When SnZrS4 (space group Imma) is calculated with PBE, the harmonic mean of the directional hole effective masses is 0.725 m₀.